- PtCoSi (F-43m, No. 216): SevenNet-l3i5 (machine-learned potential) atomic volume 14.0 Å³/atom
- Cs2Zn3N2Te (P6/mmm, No. 191): DFT (LDA) atomic volume 27.8 Å³/atom
- wurtzite gallium(III) nitride, (0001) biaxial strain, ε = -0.5%: GFN1-xTB (tight binding) total energy per atom referenced to zero strain 0.438 meV per atom, average in-plane stress (tensile positive) -1.081 GPa
- CoNiSi2 (Pmn21, No. 31), (100) biaxial strain, ε = +1%: DFT-PBE density of states within about 0.2 eV of the Fermi energy 0.368 states/eV per atom, total energy per atom referenced to zero strain 0.950 meV per atom, average in-plane stress (tensile positive) 1.255 GPa
- WMnP2Br2 (P-6m2, No. 187), in the WMoP2Br2 lattice: rev-vdW-DF2 average nearest-neighbor distance 2.523 angstrom, mean Mn-site bond distance (CN = 6) 2.582 angstrom
- B2 RhIn: DFT-PBE density of states within about 0.2 eV of the Fermi energy 0.582 states/eV per atom, mean Fermi speed 3.746 10⁵ m/s
- EuZn2CSe (P3m1, No. 156), (0001) biaxial strain, ε = -3%: MACE-MPA-0 (machine-learned potential) atomic volume 17.3 Å³/atom
- ordered KTa0.5Nb0.5S3 (Fm-3m, No. 225): PET-MAD-S 1.6+D3(BJ) (machine-learned potential) enthalpy of formation -1.28 eV/atom
- B2 RhAl (Pm-3m): SCAN mean Fermi speed 5.395 10⁵ m/s
- Ga2NP (P3m1), -3% biaxial strain in the (0001) plane: DFT-PBE calculated bandgap energy 0.00 eV
- LiGaW2O8 (P2/c, No. 13): DFT (LDA) calculated bandgap energy 2.99 eV
- Pb3ZrSn2O9 (Pmm2, No. 25): DFT-r2SCAN atomic volume 14.0 Å³/atom